At the r2SCAN level, the (100) facet of SrLiBS3 (space group No. 62) (a half layer of Li termination above S) shows a γ_surf of 0.47 J/m^2. According to r²SCAN+U, the (100) facet of FeBF5 (space group No. 15) (F termination above F and FeBF) has a γ_surf of 0.27 J/m^2.